1. rutile TiO2, Mg_Ti, net spin 1 μB at charge -1 and 0 μB at charge -2: DD-r2SCAN (remark: one charge is never the lowest (negative U); depends on the cell's size; such values missed their lab check) effective phonon energy ħΩ in charge state -1, along the -1/-2 configuration coordinate 31 meV, Franck–Condon relaxation energy in charge state -2 after a vertical transition from charge state -1 1.50 eV, Huang–Rhys factor in charge state -2, starting from the geometry of charge state -1 38, effective phonon energy ħΩ in charge state -2, along the -1/-2 configuration coordinate 35 meV, luminescence band width at 0 K for capture of an electron by the defect with charge -1 0.57 eV
2. HfO2(-111) (monoclinic, clean surface), surface O atom (bonded to 2 Hf, and to Ta of the adsorbate; 0.1 Å above the adsorbate-free surface's top heavy atom) beside intact adsorbed TaCl5, coverage 0.76 per nm²: PBEsol ΔSCF on r2SCAN+rVV10 geometries (remark: its lab check passed, but had no case like this) O 1s BE (vs. E_vac of the adsorbate-free surface, one-point calibration to experiment) 536.10 eV, O 1s CLS relative to the substrate component 0.45 eV
3. α-cristobalite SiO2(101) slab bearing 4.9 single silanols (≡Si-OH) per square nanometer of surface, band of the rock of CH3 bonded to C (mixed with the N-C stretch of CH2 bonded to C and N; C-C stretch of CH3 bonded to C; the 2nd highest in wavenumber of 3 such; one mode per cell) at the reacting site after the step O-H* + Hf(NEtMe)4 → O-Hf(NEtMe)3* + HNEtMe, 1.6 nm² cell: r2SCAN+rVV10 (remark: not checked against measurements; the product may have lower forms) surface-normal component of the infrared intensity per cell 2.4 km/mol
4. uncovered (110) face of tantalum, band of the C-C stretch of CH bonded to two C and Ru (the lower in wavenumber of 2 such; one mode per cell) at the reacting site after the step RuCp2 → Ru(C5H5)* + C5H5*, 1.2 nm² cell: PBEsol (remark: such values missed their lab check in r2SCAN+rVV10; the product may have lower forms) harmonic vibrational frequency 1115 cm-1
5. elementary step MoOF4* → MoOF3* + F* on CH3-covered Mo(110) with 7.1 preadsorbed CH3 per nm², 1.12 nm² cell: harmonic transition-state theory on optB88-vdW//rev-vdW-DF2 (remark: the same calculation in rev-vdW-DF2 missed its lab check on clean surfaces' barriers; the barrier may be too high, as the path starts above the reactants' lowest state; the layer rearranges into a higher form than its reference, and a lower one may exist; any barrier to entering the layer is left out; may be too fast, as any rise to the separated fragments isn't counted) log10 of the reactive sticking probability at 300 °C, assuming no blocking by the layer 0.0
6. cubic diamond (C), Al_C–N_C, charge -1, spin 1/2, about Cs symmetry, nucleus: Al with 1 N at 1.71 Å and 3 C at 1.78 to 1.80 Å, part of the defect, 2.64 Å from the atom with the most spin: r2SCAN on HSE06 geometries (remark: the isotropic part lacks core polarization) isotropic hyperfine parameter a for ²⁷Al -1.98 MHz, ²⁷Al dipolar hyperfine coupling b (A∥ = a_iso + 2b) 0.71 MHz
7. uncovered (110) face of tungsten, C atom (in C4H10AlO; bonded to 3 H and Al) of the adsorbed product of the step AlMe2(OiPr) → AlMe(OiPr)* + Me*, coverage 0.88 per nm²: RPBE ΔSCF on r2SCAN+rVV10 geometries (remark: not checked against measurements; the product may have lower forms; a charge-transfer final state, so the main line may lie higher) C 1s CLS (reference: C bonded to 3 H and Al in gas-phase Al(CH3)2(OiPr), work function φ of the adsorbate-free surface added) -1.23 eV
8. aqueous conversion of [Ge(C3H2O4)(H2O)] (trigonal pyramidal, singlet, ligand bound by 2 carboxyl O) to [Ge(C3H2O4)(H2O)2] (seesaw, singlet, ligand bound by 2 carboxyl O), balanced by liquid water; ligand, in any protonation state: malonate: r2SCAN-D4/SMD//B3LYP-D4 with no outer waters (remark: not checked against measurements) standard free energy change ΔG° at 25 °C 6.6 kJ mol⁻¹